adsorbate-free Mo (110) facet, C atom (bonded to H and 2 C, and to Mo of the surface; C-C 1.44 to 1.47 Å, C-surface Mo 2.17 Å; one of 3 alike) of intact adsorbed NiCp2, adsorbed at a surface density of 0.89 × 10¹⁴ per cm² | r2SCAN ΔSCF on r2SCAN+rVV10 geometries (remark: not checked against measurements; partly dissociated, with a bond stretched by over 18%; at best metastable, as a reacted form is lower) | C 1s BE shift from C with 4 bonded H neighbors in CH₄ vapor (WF of the adsorbate-free surface added): -2.29 eV | initial-state C 1s binding energy shift (vs. C bound to 4 H in gaseous CH₄, work function of the adsorbate-free surface added): 1.93 eV | final-state (FS) term of the C 1s CLS (ref. C bound to 4 H in CH₄ gas, adsorbate-free surface WF added): -4.22 eV
a-HfO₂ with OH coverage of 6.7 nm⁻², C atom (in C4H10AlO; bonded to H, O and 2 C) of the adsorbed product of the step O-H* + AlMe2(OiPr) → O-AlMe(OiPr)* + CH4, adsorbed at a surface density of 0.84 × 10¹⁴ per cm² | PBEsol ΔSCF on r2SCAN+rVV10 geometries (remark: not checked against measurements; one small patch, and a learned potential made the glass; the product may have lower forms) | C 1s binding energy shift relative to C bonded to H, O and 2 C in gas-phase AlMe2(OiPr): -0.87 eV
bare amorphous Al2O3, C atom (in C2H6Ga; bonded to 3 H and Ga; one of 2 alike) of reacted GaMe3 (split into C2H6Ga (on O) and CH3 (on Al)), coverage 0.90 per nm² | PBEsol ΔSCF on r2SCAN+rVV10 geometries (remark: not checked against measurements; one small patch, and a learned potential made the glass; other products may be lower) | C 1s core-level shift (CLS) referenced to C with 3 H and one Ga as bonded neighbors in the free TMGa molecule: -0.41 eV
fluorinated wurtzite ZnO(101̄0) with 11.9 F per nm², C atom (bonded to H, N and C; one of 2 alike) of intact adsorbed pyridine, adsorbed at a surface density of 0.75 × 10¹⁴ per cm² | PBEsol ΔSCF on r2SCAN+rVV10 geometries (remark: not checked against measurements; the surface is metastable, as it has a lower form; a bond of the surface opens) | ΔBE(C 1s) relative to C bonded to H, N and C in gaseous pyridine: 0.97 eV
α-cristobalite SiO2(101) with 4.9 NH2 per nm², C atom (in C4H10AlO; bonded to H, O and 2 C) of the adsorbed product of the step N-H* + AlMe2(OiPr) → N-AlMe(OiPr)* + CH4, coverage 0.61 per nm² | PBEsol ΔSCF on r2SCAN+rVV10 geometries (remark: not checked against measurements; one of several forms of this termination; the surface is metastable, as it has a lower form; the product may have lower forms) | C 1s binding energy shift relative to C bonded to H, O and 2 C in gas-phase AlMe2(OiPr): -1.51 eV
Ir(111), with a quarter layer of O in fcc hollows (2×2), C atom (bonded to 3 H, and to Ir of the surface) of intact adsorbed CH3, coverage 0.98 per nm² | r2SCAN ΔSCF on r2SCAN+rVV10 geometries (remark: not checked against measurements) | C 1s BE shift from C with 4 bonded H neighbors in CH₄ vapor (WF of the adsorbate-free surface added): -2.78 eV | initial-state C 1s binding energy shift (vs. C bound to 4 H in gaseous CH₄, work function of the adsorbate-free surface added): 1.11 eV | final-state (FS) term of the C 1s CLS (ref. C bound to 4 H in CH₄ gas, adsorbate-free surface WF added): -3.89 eV
adsorbate-free cubic-phase TaN(100) with structural distortion, C atom (bonded to H and 2 C; C-C 1.37 to 1.46 Å) of intact adsorbed Pt(MeCp)Me3, adsorbed at a surface density of 0.65 × 10¹⁴ per cm² | RPBE ΔSCF on r2SCAN+rVV10 geometries (remark: not checked against measurements; the thin slab distorts; the surface is metastable, as it has a lower form; partly dissociated, with a bond stretched by over 18%; the slab is probably too thin, so it may be 0.4 eV off) | core-level C 1s binding-energy shift (relative to C bonded to H, 2 C and Pt in gaseous Pt(MeCp)Me3, 1.43, 1.43 and 2.33 Å from its heavy neighbours, after adding the adsorbate-free surface's work function): -2.46 eV
bare Ru(0001), C atom (bonded to 3 H and N; one of 4 alike) of intact adsorbed Mo(NtBu)2(NMe2)2, coverage 0.63 per nm² | RPBE ΔSCF on r2SCAN+rVV10 geometries (remark: not checked against measurements; partly dissociated, with a bond stretched by over 18%) | core-level C 1s binding-energy shift (relative to C bonded to 3 H and N in gaseous Mo(NtBu)2(NMe2)2, after adding the adsorbate-free surface's work function): -0.66 eV
clean (101̄0)-oriented GaN surface, C atom (in C8H13Pt; bonded to 3 C, and to N of the surface) of reacted Pt(MeCp)Me3 (split into C8H13Pt (on Ga and N) and CH3 (on Ga)), adsorbed at a surface density of 1.01 × 10¹⁴ per cm² | PBEsol ΔSCF on r2SCAN+rVV10 geometries (remark: not checked against measurements; other products may be lower) | core-level C 1s binding-energy shift (relative to C bonded to 3 C and Pt in gaseous Pt(MeCp)Me3): 0.95 eV
2×1-reconstructed Si(100) slab with both atoms of every dimer singly Cl-terminated, C atom (in C4H11N; bonded to 3 H and C; one of 3 alike) of reacted tBuNH2 (bonded to the surface, from which Cl came loose), adsorbed at a surface density of 0.85 × 10¹⁴ per cm² | r2SCAN ΔSCF on r2SCAN+rVV10 geometries (remark: not checked against measurements; other products may be lower) | core-level C 1s binding-energy shift (relative to C bonded to 3 H and C in gaseous tBuNH2): -0.02 eV | initial-state part of the C 1s shift (relative to C bonded to 3 H and C in gaseous tBuNH2): 1.48 eV | final-state (screening) part of the C 1s shift (relative to C bonded to 3 H and C in gaseous tBuNH2): -1.50 eV
clean (110)-oriented RuAl surface, C atom (bonded to 2 H and 2 C; one of 2 alike) of intact adsorbed BuSH, adsorbed at a surface density of 1.00 × 10¹⁴ per cm² | RPBE ΔSCF on r2SCAN+rVV10 geometries (remark: not checked against measurements; at best metastable, as a reacted form is lower; the hole is probably overscreened in this small cell; a charge-transfer final state, so the main line may lie higher) | core-level C 1s binding-energy shift (relative to C bonded to 2 H and 2 C in gaseous BuSH, the higher in binding energy of 2 such, after adding the adsorbate-free surface's work function): -0.58 eV
bare NiSi(010), in the setting Pnma, whose b is the shortest axis, C atom (in C4H9S; bonded to 3 H and C) of reacted BuSH (split into C4H9S (on Si) and H (on Si)), coverage 0.89 per nm² | PBEsol ΔSCF on r2SCAN+rVV10 geometries (remark: not checked against measurements; the thin slab distorts; the surface is metastable, as it has a lower form; other products may be lower; the hole is probably overscreened in this small cell) | core-level C 1s binding-energy shift (relative to C bonded to 3 H and C in gaseous BuSH, after adding the adsorbate-free surface's work function): -0.85 eV
adsorbate-free Ta (110) facet, C atom (in CH2O; bonded to 2 H and O, and to 2 Ta of the surface) of the adsorbed product of the step OMe* → H2C=O* + H* (earlier: OMe is adsorbed alone), adsorbed at a surface density of 0.81 × 10¹⁴ per cm² | PBEsol ΔSCF on r2SCAN+rVV10 geometries (remark: not checked against measurements; the product may have lower forms) | core-level C 1s binding-energy shift (relative to C bonded to 3 H and O in gaseous MeOH, after adding the adsorbate-free surface's work function): -2.24 eV
hydroxylated anatase TiO₂(001) surface (4.7 terminal OH/nm²), C atom (bonded to 2 O and C) of intact adsorbed EtCOOH, adsorbed at a surface density of 0.78 × 10¹⁴ per cm² | PBEsol ΔSCF on r2SCAN+rVV10 geometries (remark: not checked against measurements; the real surface's full reconstruction is left out; less sure, as electrons probably drifted into a level that the hole pulls down) | C 1s CLS vs. C bonded to 2 O and C in gas-phase propionic acid: -0.43 eV
bare 4H-SiC(11-20), C atom (in C2H6ClSi; bonded to 3 H and Si; one of 2 alike) of reacted SiMe3Cl (split into C2H6ClSi (on C and Si) and CH3 (on Si)), coverage 0.93 per nm² | r2SCAN ΔSCF on r2SCAN+rVV10 geometries (remark: not checked against measurements; other products may be lower) | C 1s core-level shift with respect to C bound to 3 H and Si in gaseous trimethylchlorosilane: -0.19 eV | initial-state part of the C 1s shift relative to C bonded to 3 H and Si in gaseous SiMe3Cl: 1.27 eV | final-state component of the C 1s XPS shift relative to C with 3 H and Si neighbors in gaseous chlorotrimethylsilane: -1.46 eV
fully H-terminated diamond(111), one H per top-layer C, C atom (in C6H18HfN3; bonded to 3 H and N; one of 6 alike) of the adsorbed product of the step C-H* + Hf(NMe2)4 → C-Hf(NMe2)3* + HNMe2, adsorbed at a surface density of 1.14 × 10¹⁴ per cm² | PBEsol ΔSCF on r2SCAN+rVV10 geometries (remark: not checked against measurements; the product may have lower forms) | C 1s core-level shift (CLS) vs. C bonded to 3 H and N in gas-phase TDMAH, averaged over 8 such atoms: -0.61 eV
amorphous InGaZnO4 with 6.9 OH per nm², C atom (in C4H13N2OSn; bonded to 3 H and N; C-N 1.46 Å; one of 2 alike) of the adsorbed product of the step O-Sn(NMe2)3* + H2O → O-Sn(NMe2)2(OH)* + HNMe2 (earlier: Sn(NMe2)4 binds at O-H and loses NMe2 as HNMe2), coverage 0.86 per nm² | HSE06 ΔSCF on r2SCAN+rVV10 geometries (remark: not checked against measurements; one small patch, and a learned potential made the glass; the surface is metastable, as it has a lower form; the product may have lower forms) | XPS chemical shift of C 1s relative to carbon bonded to 3 H and N in gaseous tetrakis(dimethylamino)tin: -1.33 eV
β-Si3N4(0001) with 6.0 NH2 and 6.0 NH per nm², C atom (bonded to H, O and 2 C; one of 4 alike) of intact adsorbed Ti(OiPr)4, coverage 0.67 per nm² | HSE06 ΔSCF on r2SCAN+rVV10 geometries (remark: not checked against measurements) | core-level C 1s binding-energy shift (relative to C bonded to H, O and 2 C in gaseous Ti(OiPr)4): -1.37 eV
hydroxylated m-ZrO₂(1̄11) slab with 4.5 bridge-bonded OH per nm² of surface, C atom (in C7H11NZr; bonded to 3 H and N; one of 2 alike) of the adsorbed product of the step O-H* + O-Zr(C5H5)(NMe2)2* → (O)2Zr(C5H5)(NMe2)* + HNMe2 (earlier: ZrCp(NMe2)3 binds at O-H and loses NMe2 as HNMe2), adsorbed at a surface density of 0.75 × 10¹⁴ per cm² | PBEsol ΔSCF on r2SCAN+rVV10 geometries (remark: not checked against measurements; the product may have lower forms) | ΔBE(C 1s) relative to C bound to 3 H and N in CpZr(NMe2)3 vapor: -0.92 eV
clean (100)-oriented TiN surface, C atom (in C4H10O3P; bonded to 3 H and C) of reacted BuPO3H2 (split into C4H10O3P (on Ti) and H (on Ti)), adsorbed at a surface density of 0.56 × 10¹⁴ per cm² | r2SCAN ΔSCF on r2SCAN+rVV10 geometries (remark: not checked against measurements; other products may be lower; the hole is probably overscreened in this small cell; a charge-transfer final state, so the main line may lie higher) | core-level C 1s binding-energy shift (relative to C bonded to 3 H and C in gaseous BuPO3H2, after adding the adsorbate-free surface's work function): -1.55 eV | final-state (screening) part of the C 1s shift (relative to C bonded to 3 H and C in gaseous BuPO3H2, after adding the adsorbate-free surface's work function): -0.87 eV
adsorbate-free Rh (111) facet, C atom (in C6H14NSi; bonded to 3 H and C; one of 4 alike) of reacted SiH3(NiPr2) (split into C6H14NSi (on Rh) and 3 × H (on Rh)), adsorbed at a surface density of 1.01 × 10¹⁴ per cm² | PBEsol ΔSCF on r2SCAN+rVV10 geometries (remark: not checked against measurements; other products may be lower; the hole is probably overscreened in this small cell; a charge-transfer final state, so the main line may lie higher) | vacuum-referenced C 1s binding-energy shift (work function of the adsorbate-free surface added) vs. gas-phase SiH₃(NiPr₂) (C bonded to 3 H and C): -0.52 eV
adsorbate-free Al (111) facet, C atom (in C2H5; bonded to 2 H and C, and to Al of the surface) of reacted GaEt3 (split into C4H10Ga (on Al) and C2H5 (on Al)), adsorbed at a surface density of 0.91 × 10¹⁴ per cm² | PBEsol ΔSCF on r2SCAN+rVV10 geometries (remark: not checked against measurements; other products may be lower) | core-level C 1s binding-energy shift (relative to C bonded to 2 H, C and Ga in gaseous GaEt3, after adding the adsorbate-free surface's work function): -2.19 eV
SiO₂/4H-SiC structure with polar interfaces, C atom (bonded to 1 N at 1.58 Å and 3 Si at 1.90 to 2.04 Å; bonded to the added N; 1.3 Å into the 4H-SiC from the interface at the Si face (0001) of 4H-SiC) at a Si dangling bond (backed by three C) with N in place of the Si (charge 0; 1.1 Å into the 4H-SiC from the interface at the Si face (0001) of 4H-SiC) in a stack | PBEsol ΔSCF on HSE06 geometries (remark: atoms' shifts narrowly missed their lab check; one small model of the interface) | C 1s binding energy shift with respect to the same atom without the defect: 1.35 eV | C 1s core-level shift in the initial-state approximation, with respect to the same atom in the absence of the defect: 1.52 eV | C 1s chemical shift due to final-state effects, relative to the same atom in the defect-free system: -0.17 eV
hydroxyl-covered β-Ga₂O₃(010) slab with 5.8 terminal and 5.8 bridging OH per nm² of surface, C atom (in C4H10GaO3; bonded to 3 H and C) of the adsorbed product of the step O-GaEt2* + O3 → O-GaEt(CH2CH2-OOOH)* (earlier: GaEt3 binds at O-H and loses Et as C2H6), adsorbed at a surface density of 0.73 × 10¹⁴ per cm² | PBEsol ΔSCF on r2SCAN+rVV10 geometries (remark: not checked against measurements; the product may have lower forms) | BE(C 1s) − BE(C 1s of C bonded to 3 H and C in gaseous GaEt3): -0.80 eV